Calculated properties

- monoclinic Mg3HfTa6O20 (#13): HSE average volume per atom 11.4 A^3/atom
- ZnMo3S4 (P1): r²SCAN average volume per atom 17.8 A^3/atom
- hexagonal Sc2TaC2Br (#187): r²SCAN average volume per atom 14.5 A^3/atom
- triclinic Hf7SnV8W4O48 (#1): r²SCAN average volume per atom 17.3 A^3/atom
- FePd7 (I4/mmm): r²SCAN average volume per atom 14.7 A^3/atom
- monoclinic ordered Ga0.25Al0.75N (#6): HSE average volume per atom 10.6 A^3/atom
- monoclinic NaSr5GdMg5O12 (#11): r²SCAN average volume per atom 13.2 A^3/atom
- trigonal Rb4Sc3Sb3Se8 (#164): r²SCAN+rVV10 average volume per atom 28.3 A^3/atom